Formula  Symmetry  Case  Method  Remark  Result
TiMoAl2  Pmmm  -  TPSS  -  atomic volume 15.4 Å3/atom
W2ReO9  P-3m1  (0001) biaxial strain, ε = +2.4%  GGA-PBEsol  -  out-of-plane strain normal to (0001) -2.870 %
NiCuSi4  P4/mmm  at 6 GPa  GGA-PBE  -  atomic volume 13.8 Å3/atom
TiVSi  R3m  at a pressure of 3 GPa  GGA-PBEsol  -  cell parameter a 6.830 Å; lattice parameter c 13.34 Å; ρ_calc 4.690 g cm⁻³; average nearest-neighbor distance ⟨d_NN⟩ 2.404 Å; smallest first-neighbour distance of titanium 2.419 Å; longest center-to-vertex distance in the Ti coordination polyhedron 2.772 Å
GeSi7  P-43m  uniaxial [111] strain of +2%, laterally clamped  GFN1-xTB (tight binding)  -  elastic strain energy 4.198 meV/atom; uniaxial stress (+ tensile, − compressive) 2.937 GPa
GdRhB2  Pnma  -  PBE+U  -  atomic volume 12.9 Å3/atom
glaserite-type K3NaCr2O8  -  uniaxially strained by +3% along [0001]  GGA-PBEsol  -  ⟨ε_⊥⟩ -0.546 %
Mn5CdSe  P4/mmm  (001) biaxial strain, ε = -0.8%  GGA-PBEsol  -  out-of-plane strain normal to (001) 0.871 %
Mn2OSe  R-3m  at a pressure of 10 GPa  GGA-PBEsol  -  atomic volume 12.2 Å3/atom
YSc4AlN6  P4mm  -  vdW-DF-C09  doubtful: the average over energy may be far from the value at the Fermi level itself, and can even change the other way  DOS near E_F (about ±0.4 eV) 0.035 states/eV per atom
HfTa2Nb3C6  Cm  +3% biaxial strain in (100), no Poisson relaxation  GGA-PBEsol  -  computed electronic band gap 0.00 eV
CsRbSn2Cl6  P4/mmm  lattice parameters set to CsRbSn2Br6 values  HSE06@PBE  -  computed electronic band gap 2.22 eV